Crystal	Symmetry	Case	Method	Remark	Result
a free-standing (010) film of 4 cation layers cut from polar orthorhombic (Pmn21) HfO2	-	indexed on a 3.4 × 5.1 × 3.8 Å cell, bare	HSE06 on r2SCAN+rVV10 geometries	not checked against measurements	surface energy per unit area (mean of both faces) 0.86 J/m^2; energy difference E − E$_{m}$ (m: bulk monoclinic P21/c phase) 483.3 meV per cation; bulk energy of the parent phase with respect to monoclinic P21/c bulk 135.6 meV per cation; magnitude of the vacuum-level step across the film 0.00 eV
TiSi2	Cmcm	off-center N on Si's site, the 4c Si site whose nearest neighbor is Si at 2.51 Å	GGA-PBEsol	not checked against measurements	formation energy relative to the most stable N site in the extreme Ti-rich limit, where a native defect has zero formation energy 0.74 eV; formation energy relative to the most stable N site in the extreme Si-rich limit, where a native defect has zero formation energy 2.51 eV; relative formation energy of N (most stable site = 0) at chemical potentials midway between the two limits 0.81 eV
zinc-blende AlP	F-43m	C on Al's site, charge +1, no free-carrier scattering, 1e20 defects/cm³	HSE06 (partly with r2SCAN force constants) + T-matrix and Boltzmann transport	the same calculation in r2SCAN missed its lab check on dopants that give free carriers; the defect's scattering is probably a little low	κ$_{ph}$ at room temperature for a 20 nm phonon-boundary scattering length 10.6 W/m-K; κ$_{ph}$ at room temperature for a 100 nm phonon-boundary scattering length 21.9 W/m-K; κ$_{ph}$ at room temperature for a 1000 nm phonon-boundary scattering length 41.3 W/m-K
hydrogenated amorphous carbon (a-C:H) with 36% H (modelled as C96H54)	-	reaction C=C + H2O → C(OH)-CH of one molecule with one C=C bond, mean over 3 typical bonds	rev-vdW-DF2 on r2SCAN+rVV10 geometries	the same calculation in r2SCAN+rVV10 missed its lab check on reaction energies; the glass is a bond-switching model	net reaction energy E$_{rxn}$ (reference: molecule in vacuum and empty glass matrix, negative values favorable) 0.67 eV
Ni$_{6}$MgSi$_{6}$	P6/mmm	r2SCAN lattice parameters and atomic positions	GGA-PBEsol	-	ballistic conductance per unit area across the (0001) plane 0.724 ×10¹⁵ S/m²; ballistic conductance per unit area across the (10$\bar{1}$0) plane 0.379 ×10¹⁵ S/m²; ballistic conductance per unit area across the (11$\bar{2}$0) plane 0.383 ×10¹⁵ S/m²; ballistic conductance per unit area across the (10$\bar{1}$1) plane 0.506 ×10¹⁵ S/m²
3C-SiC	F-43m	Ta on Si's site, in the growth that favours it most, with chemical potentials relative to the elements of -1.35 eV for Ta and -0.59 eV for Si	r2SCAN with HSE06 band edges + a hydrogenic model with r2SCAN's band mass	not checked against measurements	E$_{f}$(q = 0, E$_{F}$ = E$_{VBM}$) 3.72 eV
quartz (SiO$_{2}$)	P3$_{2}$21	($\mathrm{O_{i}}$–$\mathrm{Ge_{Si}}$) defect complex, charge -1, spin 1/2, about C1 symmetry, nucleus: O with 1 Si at 1.70 Å and 1 Ge at 1.91 Å, part of the defect and with the most spin	PBEsol on HSE06 geometries	-	isotropic ¹⁷O hyperfine constant A$_{iso}$ -7.38 MHz; uniaxial hyperfine constant b of the oxygen-17 nucleus (A∥ = a + 2b) -83.8 MHz; ¹⁷O quadrupolar coupling constant C$_{Q}$ -6.78 MHz; spin density integrated over the atom's Voronoi cell 0.511 electrons
TaN	P$\bar{6}$2m	interstitial H ($\mathrm{H_{i}}$) diffusion, H at the maximum of the energy profile for [001] diffusion, neighboring 1 N	r²SCAN	-	shortest H-N interatomic distance 1.07 Å; distance from H to the nearest ideal N lattice site 1.05 Å; jump length of H 2.91 Å
AlN(10-10), with one NH2 on each top Al and one H on each top N, after adsorbing 6.5 HCl per nm²	-	removal of one surface atom as AlCl3(g), 0.93 nm² surface cell	HSE06//r2SCAN+rVV10	not checked against measurements; an upper bound	energy required for removal at the least strongly held site found, any ligands being taken from the surface 5.54 eV
C	Fd-3m	Re on C's site, with the pure elements as reservoirs	HSE	not converged with the cell's size; a hybrid suits this metal reservoir poorly; not checked against measurements	E$_{f}$(q = -1, E$_{F}$ = E$_{VBM}$) 15.72 eV
Sr-doped monoclinic Hf$_{0.5}$Zr$_{0.5}$O$_{2}$ (P21/c) with Sr on 9.38% of cation sites and charge-compensating vacancies on 4.69% of O sites	-	zero stress, one Zr$_{15}$Hf$_{14}$Sr$_{3}$O$_{61}$ special quasirandom structure (SQS)	r²SCAN	not checked against measurements	energy referenced to the polar Pca21 structure -27.3 meV per formula unit
layered hexagonal (held flat) AlN with Ca on 16.7% of the cation sites and V on 8.33% of the cation sites	-	stress-free, one quasi-random Al36Ca8V4N48 cell	r²SCAN	not checked against measurements	a-axis length 3.412 Å; c-axis length 4.295 Å
a-InGaZnO (In:Ga:Zn = 2:2:1)	-	O atom (bonded to 1 In, 1 Ga and 2 Zn at 1.85 to 2.19 Å), defect-free quenched configuration #8	LAK on r2SCAN geometries	such values missed their lab check; a learned potential made the glass	¹⁷O C_Q 2.85 MHz
aqueous Ge–N bond cleavage by H2O in Ge(OH)$_{3}$-NHGe(OH)$_{3}$ (oxidized Ge nitride surface cluster)	-	3 additional explicit water molecules, pure water, associative pathway, not the lowest one found	ωB97M-V/C-PCM//B3LYP-D4	this method missed its lab check	effective activation Gibbs energy at 25 °C (maximum rise above the lowest preceding minimum, reactants included) 66.2 kJ/mol
ordered Hf$_{0.5}$Zr$_{0.5}$O$_{2}$	Cmmm	$\mathrm{Ta_{i}}$ center	HSE	a lower state may be missing; spin-orbit coupling matters here, and is left out; less sure for a partly filled d or f shell; a charge may not be stable; the host's gap may be too narrow; this method missed its lab check	ε(4+/3+) − E$_{v}$ 3.33 eV; E$_{c}$ − ε(4+/3+) 1.99 eV
amorphous In-Ga oxide (In:Ga = 3:1)	-	In atom (bonded to 4 O; to 5 O without the defect; 2.32 Å from the defect) at an O vacancy (charge +2; the missing O was bonded to 3 In; nearest metals In at 2.2 Å, In at 2.3 Å, In at 2.3 Å, In at 3.6 Å and In at 3.6 Å)	r²SCAN	such values missed their lab check, which had only other elements; a learned potential made the glass; the sign means little, as η is near 1	¹¹⁵In nuclear quadrupole coupling constant (C_Q) 311 MHz; asymmetry η$_{Q}$ of the quadrupole coupling tensor 0.98
Ni$_{2}$Si	Pnma	$\mathrm{Si_{i}}$ center	RPBE + dilute-defect thermodynamics	not checked against measurements; a host atom left its site as it relaxed; may depend on the cell's size	effective defect formation energy in the stoichiometric compound at low temperature 3.94 eV
elementary step SiCl$_{2}$SiCl$_{3}$* + * → SiCl$_{3}$* + SiCl$_{2}$* on Si-terminated NiSi$_{2}$(111)	-	-	rev-vdW-DF2	further bonds break past the saddle	TS bond distance of the cleaving Si–Si bond 2.88 Å; imaginary frequency of the transition state (magnitude, rigid slab) 24 cm-1; net Bader charge of the adsorbate at the transition state -0.42 e; zero-point energy contribution to the forward activation barrier -0.04 eV
gas-phase dissociative ionization e⁻ + ZrPhCl3 → ZrPhCl2⁺ (rearranged) + Cl + 2 e⁻	-	-	B2GP-PLYP-D3(BJ)//ωB97X-D3(BJ)	not checked against measurements	thermodynamic threshold (T = 0 K) 11.78 eV
perovskite polymorph of SrZrO$_{3}$	-	(111)-oriented film under -2% biaxial strain, space group P21/c, pseudocubic axes with a ≤ b ≤ c, single domain, 0 K, constant strain	GGA-PBEsol	not checked against measurements	out-of-plane dielectric constant between fields of ±1 MV/cm 36.2; field-induced polarization perpendicular to the film at 1 MV/cm 3.12 μC/cm²; dielectric energy storage density under a field of 1 MV/cm perpendicular to the film 1.56 J/cm³
W_Si in free-standing monolayer WSi$_{2}$N$_{4}$	-	-	r2SCAN+rVV10 + SOC	such values missed their lab check	ε(+/0) − E$_{v}$ 0.21 eV; E$_{c}$ − ε(+/0) 2.01 eV; ε(+1/0) − E$_{vac}$ -5.00 eV; ε(0/−) − E$_{v}$ 1.87 eV; E$_{c}$ − ε(0/−) 0.36 eV; ε(0/-1) − E$_{vac}$ -3.35 eV
the gas-phase dissociative electron attachment e⁻ + WF2Cl3 → WFCl3 + F⁻	-	-	ωB97M-V//ωB97X-D3(BJ)	not checked against measurements	thermodynamic threshold (T = 0 K) 1.18 eV
[Ge(OH)$_{6}$]2- + C$_{2}$H$_{2}$O$_{4}$ = [Ge(C$_{2}$O$_{4}$)(OH)$_{4}$]2- + 2 H$_{2}$O (aqueous)	-	ligand, in any protonation state: oxalate	LC-ωPBE-D3(BJ)/SMD//B3LYP-D4 with no outer waters	not checked against measurements, and ωB97M-V/SMD's mean absolute error on binding constants is 8.1 log units	decadic logarithm of K$_{eq}$ at 25 °C 27.3
Al$_{2}$O$_{3}$	R$\bar{3}$c	corundum phase, [10$\bar{1}$0] compression, transverse and shear stresses relaxed	r²SCAN	-	lowest vibrational frequency of a small supercell strained 16% in compression (rigid translations removed, imaginary shown as negative) 5.28 THz; lowest vibrational frequency of a small supercell strained 18% in compression (rigid translations removed, imaginary shown as negative) 4.84 THz